First-principles data

Compound & Symmetry & System & Method & Remark & Result \\
\hline
α-Al2O3 & R-3c & La on Al's site next to interstitial H & DFT-r2SCAN & - & E_bind (La(Al) (q = +1) + Hᵢ (q = +1) → (La(Al)–Hᵢ) (q = +2), energy cost of separating the pair) 0.05 eV; E_bind (La(Al) (q = 0) + Hᵢ (q = +1) → (La(Al)–Hᵢ) (q = +1), energy cost of separating the pair) 0.46 eV; E_bind (La(Al) (q = 0) + Hᵢ (q = -1) → (La(Al)–Hᵢ) (q = -1), energy cost of separating the pair) 0.16 eV \\
Ag₂SnTe₂S & Cmc2₁, No. 36 & Ag(Sn) defect, in the growth that favours it most & r2SCAN+rVV10 with HSE06 band edges & further charges may be stable & formation energy (EF = Eg/2) 1.28 eV \\
Sc₀.₅Bi₀.₅VO₄ & I4₁/amd, No. 141 & random alloy & DFT-r2SCAN & - & atomic volume 13 Å³ per atom \\
Ni₀.₅Mg₀.₅TiO₃ & R-3, No. 148 & random alloy & r2SCAN+U & - & mean magnitude of ms(Ni) inside atomic spheres 1.69 μB \\
UCo2P2 & P4/nmm & (112) surface, ending in Co over P & DFT-r2SCAN & - & WF 3.9 eV \\
rock-salt MgO & - & Ti(Mg)-V(Mg) associate & DFT-HSE06 & - & total magnetic moment in charge state +2 2 μB; total magnetic moment in charge state +1 1 μB; total magnetic moment in charge state 0 0 μB; total magnetic moment in charge state -1 1 μB; total magnetic moment in charge state -2 2 μB \\
ScInO3 & R-3 & Mg on Sc's site & r2SCAN with HSE06 band edges & - & (-/0) charge transition level above the VBM 1.01 eV; (-/0) charge transition level below the CBM 3.86 eV \\
C₅H₅AgClN₃O₃ & P2₁2₁2, No. 18 & V(H) defect, site 4c at 0.26 0.53 0.7, in equilibrium with the phases into which the crystal would decompose & r2SCAN+rVV10 with HSE06 band edges & - & formation energy (EF = Eg/2) 1.52 eV \\
CuAu-type InGaAs₂ & - & S(As)-Sn(In) associate, an ordered alloy & DFT-HSE06 & - & E_bind (Fermi energy at the valence band edge, energy cost of separating the pair) -0.57 eV; E_bind (Fermi energy at mid-gap, energy cost of separating the pair) -0.57 eV; E_bind (Fermi energy at the conduction band edge, energy cost of separating the pair) -0.57 eV; E_bind (neutral pair from neutral constituents, energy cost of separating the pair) -0.57 eV \\
V₂O₅ & Cc, No. 9 & Vac(V) defect, site 4a at 0 0.13 0 & r2SCAN with HSE06 band edges & - & no. of unpaired electrons for defect charge +3 0.00; no. of unpaired electrons for defect charge +2 1; no. of unpaired electrons for defect charge +1 0.00; no. of unpaired electrons for defect charge -1 2; no. of unpaired electrons for defect charge -5 0.00 \\
SrAg₂ & Imma, No. 74 & (101) slab, Sr termination above 2 Ag & DFT-r2SCAN & - & surface energy γ 0.9 J/m² \\
SrHf4(AsO4)6 & R-3 & (10-14) surface, ending in O over Hf2O2, from the bulk band edges & DFT-HSE06 & - & IP 8.7 eV \\